formula, space group, functional, volume [Å³ per atom]
Ge5Si3, Cm, SevenNet-0 (machine-learned potential), 22.4